## CdMg₄Te₅ in #156
hybrid DFT (HSE06) results
computed band gap: 2.5 eV

## Cu2BeSiS4 in I-42m
hybrid DFT (HSE06) results
computed band gap: 2.7 eV